{"formula": "U2Fe3Si", "sg": "P63/mmc", "xc": "r2SCAN", "density [g/cm³]": 12.42, "energy above competing phases [meV/atom]": -16, "cohesive energy [eV/atom]": 5.15, "states at Fermi level [per eV per atom]": 1.11}
{"formula": "WF₃ (tungsten trifluoride)", "sg": "C2/m", "xc": "HSE06+D3", "net moment [μB/atom]": 0.0}
{"formula": "Fe2 O5 V1", "sg": "P4₁22", "xc": "r2SCAN+U", "energy of formation [eV/atom]": -1.9}
{"formula": "C2 Cd1 O5", "sg": "C2", "xc": "r2SCAN", "energy of formation [eV/atom]": -1.3}
{"formula": "KNi2P", "sg": "Pmmn", "xc": "PBE", "energy of formation [eV/atom]": -0.4}
{"formula": "HfFe2Ge2", "sg": "Pbcm", "xc": "r2SCAN", "largest atomic moment [μB]": 2.51, "magnetisation [T]": 0.00, "size of the spin polarisation at Fermi level [%]": 0.0, "lead of parallel spins over the best other order [meV per magnetic atom]": -107}
{"formula": "Cs8Co2Se6I3", "sg": "Cm", "xc": "r2SCAN+rVV10", "volume [Å³/atom]": 40}
{"formula": "NiPd", "sg": "Fd-3m", "xc": "r2SCAN", "volume [Å³/atom]": 13}